A neutral Al vacancy (site 1 of 2) in AlGaN2 (P3m1) (32-atom cell, from the pure elements) was studied in LDA (remark: doubtful: it includes the strain energy of another functional's geometry), where its formation energy E_f equals 9.7 eV.

Neutral V_Cr in a sheet of Cr₂PdTe₆ (vs. pure elements, 36 atoms/cell) was studied in r2SCAN, where its formation energy E_f equals 2.5 eV.

Within PBEsol, a neutral Ta interstitial in Y2TaNbSi2 (P-4m2) (24-atom cell, from the pure elements) is found to have a formation energy E_f of 4.3 eV.

A neutral Cd vacancy in CdHgZn2Se4 (Pmm2) (32-atom cell, from the pure elements) was studied in r2SCAN+SOC (remark: doubtful: it includes the strain energy of another functional's geometry), where its formation energy E_f equals 3.4 eV.

Neutral Agᵢ in MgY₄Ag₅ (P4/mmm) (vs. pure elements, 40 atoms/cell) was studied in rMS-RPBEl (remark: doubtful: it includes the strain energy of another functional's geometry), where its formation energy E_f equals 1.9 eV.

Neutral V_Ag (site 1 of 2) in Ag₃SiTe₄ (Pmn2₁) (vs. pure elements, 32 atoms/cell) was studied in r2SCAN (remark: doubtful: it includes the strain energy of another functional's geometry), where its formation energy E_f equals 0.6 eV.

Within r2SCAN+D3(BJ)-ATM, a neutral I vacancy (site 1 of 2) in NbOBrI2 (C2) (30-atom cell, from the pure elements) (remark: doubtful: it includes the strain energy of another functional's geometry) is found to have a formation energy E_f of 1.7 eV.

Neutral Gaᵢ in WGa₄ (Im3̄m) (W-rich environment, 25 atoms per supercell) was studied in HSE06 (remark: doubtful: it includes the strain energy of another functional's geometry), where its formation energy E_f equals 1.0 eV.